Calculated properties

When rhombohedral Al₂CS (space group R3m) (biaxially strained by -2% in the ordered crystal's own (0001) plane) is calculated with PBE0@PBE, the computed largest energy gap near the Fermi level is 2.279 eV and the computed gap between the highest occupied and lowest unoccupied levels is 2.279 eV. When monoclinic Al₃Nb₃N₈ (space group Pm) is calculated with LDA (remark: doubtful: it includes the strain energy of another functional's geometry), the formation energy per atom is -1.23 eV per atom. When a neutral native Mo interstitial in monoclinic Mo₄S₃Te₅ (space group Pm) (supercell of 24 atoms) is calculated with PBEsol (remark: doubtful: the moment doesn't fit the electron count, so bands are partly filled on this k-mesh), the total spin magnetic moment of the cell is 1.767 μB and the max. atomic spin moment ms is 0.909 μB. When TiRuO4 (space group Cmmm) is calculated with MACE-MPA-0 (machine-learned potential), the formation energy per atom is -2.07 eV per atom. When tetragonal PbCd₂Sn₂S₅ (space group I4/mmm) is calculated with PBE, the formation energy per atom is -0.47 eV per atom. We ran vdW-DF-cx on a rhombohedral Al₄C₂Si(112̄0) slab (space group R3̄m) (thickness t = 7.1 Å) and found that its conduction band minimum below the vacuum level is 3.79 eV. When BiSbSTe2 (space group R3m) is calculated with optB88-vdW, the electron band mass is 0.33 m0. We ran r2SCAN on a neutral Pd vacancy (site 1 of 3) in PtPd5Si3 (space group Amm2) (36-atom cell, from the pure elements) and found that its formation enthalpy is 1.53 eV.